Calculated properties

Task: estimate the r2SCAN+rVV10 result for CdF2·2H2O (P42/nmc).
Answer: E_f -1.5 eV/atom